Calculated properties

## Mg2TeSe (P4/mmm), 1 + 1 superlattice
GLLB-SC results
harmonic mean of the directional hole effective masses: 0.388 mₑ